When a Zn-on-B substitution in c-BN (minimum-energy configuration at every charge state) is calculated with hybrid DFT (HSE06) (remark: not checked against measurements), the relaxation volume in charge state 0 is 9.5 Å³, the slope of the defect formation energy versus biaxial strain in the (001) plane (tensile positive) for charge state 0 is -376 meV/%, the dE_f/dε for uniaxial stress ∥ [110] (ε > 0 in tension, q = 0, min. over orientations) is -217 meV/% and the dE_f/dε for uniaxial stress ∥ [110] (ε > 0 in tension, q = 0, max. over orientations) is -162 meV/%.
We ran DFT (PBEsol) on the Sn–vacancy pair (Sn(Ru)–V(Ru)) in Ru (at the global minimum of its migration energy profile) (remark: a rival form or path lies close; this method missed its lab check) and found that its trace of the relaxation volume tensor is 1.6 Å³.
We ran DD-r2SCAN on a Re substitutional on Ga (Re(Ga)) in InGaZnO₄ in P2/m (cation-ordered supercell, global-minimum configuration found per charge state) (remark: not checked against measurements) and found that its relaxation volume at charge +4, Fermi level at the top of the valence band is 22.1 Å³, its relaxation volume for q = +4, E_F at the CBM is 36.8 Å³, its formation energy shift per percent of tensile biaxial (001) strain, q = +4, at E_F = E_V is 69 meV/% and its dE^f/dε under [100] uniaxial tension, charge state +4, E_F = E_V is -25 meV/%.
We ran hybrid DFT (HSE06) on a Bi substitutional on La (Bi(La)) in A-type La₂O₃ (global-minimum configuration found for each charge state) (remark: not checked against measurements) and found that its relaxation volume in charge state 0 is 0.2 Å³, its slope of the defect formation energy versus biaxial strain in the (001) plane (tensile positive) for charge state 0 is 9 meV/% and its dE_f/dε (uniaxial stress ∥ [100], tensile ε > 0, q = 0) is 2 meV/%.
When a vacancy of O in HfSiO4 in I41/amd (in its lowest form at each charge) is calculated with DFT (r2SCAN) (remark: not checked against measurements), the relaxation volume at charge +2, Fermi level at the top of the valence band is 1.9 Å³, the relaxation volume for q = +2, E_F at the CBM is 9.8 Å³, the formation energy shift per percent of tensile biaxial (001) strain, q = +2, at E_F = E_V is -45 meV/%, the strain derivative of the defect formation energy for uniaxial stress along [100] (tensile strain positive), charge state +2, E_F at the VBM, minimum over defect orientations is -105 meV/% and the maximum strain derivative of the defect formation energy over orientations, uniaxial tension along [100], charge state +2, Fermi level at the VBM is 62 meV/%.
When interstitial C in monoclinic HfO2 in P21/c (in its lowest form at each charge) is calculated with DD-r2SCAN (remark: not checked against measurements), the relaxation volume at charge +2, Fermi level at the top of the valence band is 4.3 Å³, the relaxation volume for q = +2, E_F at the CBM is 6.8 Å³, the formation energy shift per percent of tensile biaxial (001) strain, q = +2, at E_F = E_V is -129 meV/% and the dE^f/dε under [100] uniaxial tension, charge state +2, E_F = E_V is 11 meV/%.
When the Li–vacancy complex (Li(Zn)–V(O)) in ZnO (global-minimum configuration found for each charge state) is calculated with DD-r2SCAN (remark: not checked against measurements), the relaxation volume at charge +1, Fermi level at the top of the valence band is 7.7 Å³, the relaxation volume for q = +1, E_F at the CBM is 10.2 Å³, the formation energy shift per percent of tensile biaxial (001) strain, q = +1, at E_F = E_V is -110 meV/%, the strain derivative of the defect formation energy for uniaxial stress along [100] (tensile strain positive), charge state +1, E_F at the VBM, minimum over defect orientations is -34 meV/% and the maximum strain derivative of the defect formation energy over orientations, uniaxial tension along [100], charge state +1, Fermi level at the VBM is -23 meV/%.
We ran r2SCAN (VASP) on Y substituting for Ga at an extrinsic stacking fault (ESF) on (111) in GaAs in F4̄3m (charge state 0) and found that its relaxation volume at a bulk-like site far from the fault plane is 21.1 Å³.
We ran DFT (r2SCAN) on the F–N complex (F(O)–N(O)) in beta-Ga₂O₃ (global-minimum configuration found for each charge state) (remark: not checked against measurements) and found that its relaxation volume at charge +1, Fermi level at the top of the valence band is 3.3 Å³ and its relaxation volume for q = +1, E_F at the CBM is 10.5 Å³.
When a lattice vacancy (V(Al)) in Al is calculated with DFT (PBEsol) (remark: this method missed its lab check), the trace of the relaxation volume tensor is -5.3 Å³, the strain derivative of the formation energy under tensile biaxial strain in the (111) plane is 30 meV/% and the strain coefficient of the formation energy for uniaxial stress along [100], tension positive is 8 meV/%.
We ran DFT (r2SCAN) on Cu on Si's site in alpha-quartz SiO2 in P3221 (in its lowest form at each charge) (remark: not checked against measurements) and found that its relaxation volume in charge state 0 is 2.7 Å³.
We ran hybrid DFT (HSE06) on a Ta substitutional on Si (Ta(Si)) in 4H-SiC (global-minimum configuration found for each charge state) (remark: not checked against measurements) and found that its relaxation volume at charge -1, Fermi level at the top of the valence band is 9.2 Å³, its relaxation volume for q = -1, E_F at the CBM is 8.8 Å³, its formation energy shift per percent of tensile biaxial (001) strain, q = -1, at E_F = E_V is -301 meV/% and its dE^f/dε under [100] uniaxial tension, charge state -1, E_F = E_V is -119 meV/%.
When Mo on Cu's site next to a vacancy of Cu in Cu in Fm-3m (in the lowest form on its migration path) is calculated with DFT (r2SCAN) (remark: a rival form or path lies close; the same calculation in PBEsol missed its lab check), the trace of the relaxation volume tensor is 1.5 Å³.
We ran DFT (r2SCAN) on a Cu-on-Al antisite defect (Cu(Al)) in CuAl in C2/m (4-fold Wyckoff position on a mirror plane (site symmetry m), lowest form of this kind found, cell angle β of 125°) and found that its point-defect relaxation volume from a 100-site supercell calculation is -3.0 Å³ and its Q_Bader(Cu), antisite is -0.25 e.
When an In substitutional on Ru (In(Ru)) in RuAl in Pm3̄m is calculated with DFT (r2SCAN), the point-defect relaxation volume from a 216-site supercell calculation is 8.0 Å³, the separation between the defect atom and its nearest Al neighbour is 2.77 Å and the Q_Bader(In), defect atom is -0.30 e.
We ran DFT (r2SCAN) on a Li substitutional on Zr (Li(Zr)) in monoclinic ZrO₂ in P2₁/c (global-minimum configuration found for each charge state) (remark: not checked against measurements) and found that its relaxation volume at charge -3, Fermi level at the top of the valence band is 6.4 Å³, its relaxation volume for q = -3, E_F at the CBM is 6.1 Å³, its formation energy shift per percent of tensile biaxial (001) strain, q = -3, at E_F = E_V is -145 meV/% and its dE^f/dε under [100] uniaxial tension, charge state -3, E_F = E_V is -138 meV/%.
We ran DD-r2SCAN on a Ti substitutional on Ga (Ti(Ga)) in CuAu-I ordered In₀.₅Ga₀.₅As (ordered alloy, lowest-energy configuration for each charge state) (remark: not checked against measurements) and found that its relaxation volume at charge +1, Fermi level at the top of the valence band is 4.9 Å³, its relaxation volume for q = +1, E_F at the CBM is 20.9 Å³, its formation energy shift per percent of tensile biaxial (001) strain, q = +1, at E_F = E_V is -72 meV/% and its strain derivative of the defect formation energy, dE_f/dε, for uniaxial tensile stress along [100] (tetragonal cell axes), q = +1, E_F at the VBM is -35 meV/%.
When a vacancy of N in wurtzite GaN in P63mc (in its lowest form at each charge) is calculated with hybrid DFT (HSE06) (remark: not checked against measurements), the relaxation volume at charge +1, Fermi level at the top of the valence band is -0.8 Å³, the relaxation volume for q = +1, E_F at the CBM is 5.3 Å³, the formation energy shift per percent of tensile biaxial (001) strain, q = +1, at E_F = E_V is -4 meV/% and the dE^f/dε under [100] uniaxial tension, charge state +1, E_F = E_V is -1 meV/%.
When a substitutional Ga dopant (Ga(W)) in W is calculated with RPBE (remark: the same calculation in PBEsol missed its lab check), the trace of the relaxation volume tensor is -0.9 Å³, the strain derivative of the formation energy under tensile biaxial strain in the (110) plane is 20 meV/% and the strain coefficient of the formation energy for uniaxial stress along [100], tension positive is 8 meV/%.
We ran DFT (r2SCAN) on Mg in an interstitial position (Mgᵢ) in beta-Si₃N₄ in P6₃/m (at the global minimum of its migration energy profile) (remark: not checked against measurements) and found that its relaxation volume at charge +2, Fermi level at the top of the valence band is 2.4 Å³ and its relaxation volume for q = +2, E_F at the CBM is 7.0 Å³.
We ran DFT (r2SCAN) on H bound to a monovacancy in Zr in P6₃/mmc (H at a site neighboring 3 Zr) (remark: rough, from a coarse k-mesh) and found that its trace of the relaxation volume tensor is -6.3 Å³.
We ran DFT (r2SCAN) on interstitial W (Wᵢ) in WSi₂ in I4/mmm (remark: a host atom left its site as it relaxed) and found that its point-defect relaxation volume from a 225-site supercell calculation is 29.0 Å³ and its separation between the defect atom and its nearest Si neighbour is 2.37 Å.
We ran DFT (r2SCAN) on an In substitutional on Si (In(Si)) in CaF2-type NiSi₂ (remark: not checked against measurements) and found that its trace of the relaxation volume tensor is 8.8 Å³, its strain derivative of the formation energy under tensile biaxial strain in the (001) plane is -54 meV/% and its strain coefficient of the formation energy for uniaxial stress along [100], tension positive is -16 meV/%.
When interstitial Re in Al6Re in Cmcm (Re-Al dumbbell on Al's site, lowest such form found) is calculated with DFT (r2SCAN), the point-defect relaxation volume from a 112-site supercell calculation is 9.6 Å³.